Simulation summary

alpha-KHF2 (I4/mcm) was studied in r²SCAN + SOC, where its hole-band spin splitting equals 0.00 meV, its linear-in-k valence-band spin-splitting parameter equals 0.00 eV Å, its conduction-band spin splitting Δc equals 0.00 meV and its spin-splitting coefficient αCB equals 0.00 eV Å.
Within DFT (r2SCAN), BaPtAuZn2 (I4mm) is found to have a mean atomic volume of 21.9 Å³ per atom.
MnFePd3 (C2/m) was studied in DFT (r2SCAN), where its plasma frequency equals 2.84 eV, its rms Fermi velocity ⟨v_F²⟩^(1/2) equals 3.04 ×10⁵ m/s, its product of electrical resistivity ρ and carrier mean free path λ equals 21.3 ×10⁻¹⁶ Ω m², its minimum unscreened plasma frequency equals 2.43 eV, its largest principal value of ωp equals 3.17 eV and its ρ0λ along the best axis equals 17.6 ×10⁻¹⁶ Ω m².
Within r²SCAN+rVV10, C15H17N3O (P-1) is found to have a principal component of the electric field gradient at the oxygen site of -17.8 ×10²¹ V/m², a η of the EFG at O of 0.25, an O NQCC (absolute value) of 11.0 MHz and a max. NQR freq. (O) of 3.26 MHz.
La2Ru2Al (Immm) was studied in DFT (r2SCAN), where its aluminum 3p occupation number per atom equals 1.8 and its DOS-weighted average of E − EF over occupied Al 3p states equals -2.71 eV.
Within r²SCAN+rVV10, KYZnBr6 (P-31c) is found to have a formation enthalpy of -1.70 eV/atom.
Within DFT (r2SCAN), Lu7Te (Cmcm) is found to have a tellurium 5p occupation number per atom of 4.3 and a DOS-weighted average of E − EF over occupied Te 5p states of -4.41 eV.
YPd2Zn2 (P21/m) was studied in DFT (r2SCAN), where its bulk modulus equals 94 GPa.